Computed values

one Cd atom on free-standing monolayer 1T-TiS2 with two S vacancies, one in each face and as close as they can be; HSE06+rVV10 on r²SCAN+rVV10 geometries (remark: not checked against measurements; the empty opening is metastable; assumes that the spin changes freely); permeation barrier across the sheet, referenced to the landing site: 2.05 eV